Computed values

compound & space group & method & result \\
\hline
Sr3HgPtO6 & R-3c & r2SCAN shifted to the HSE06 gap & refractive index at long wavelengths 2.19; electronic permittivity 4.78; refractive index at 589 nm 2.27; birefringence at long wavelengths 0.204; birefringence at 589 nm 0.255; onset of direct absorption at 1 per μm 3.41 eV \\
orthorhombic MgCrSi2O6 & Pbca & r2SCAN+U shifted to the HSE06 gap & refractive index at long wavelengths 1.68; electronic permittivity 2.81; refractive index at 589 nm 1.69; birefringence at long wavelengths 0.020; birefringence at 589 nm 0.022; Abbe number 62 \\
triclinic Mn3Cr3Nb2O16 & P1 & r2SCAN+U shifted to the HSE06 gap & refractive index at long wavelengths 2.41; electronic permittivity 5.81; refractive index at 589 nm 2.82; birefringence at long wavelengths 0.259; birefringence at 589 nm 0.961; onset of direct absorption at 1 per μm 2.01 eV \\
tetragonal NaCu2AsSe4 & I-42m & r2SCAN shifted to the HSE06 gap & refractive index at long wavelengths 3.12; electronic permittivity 9.72; refractive index at 589 nm 2.72; birefringence at long wavelengths 0.066; birefringence at 589 nm 0.593; onset of direct absorption at 1 per μm 1.29 eV \\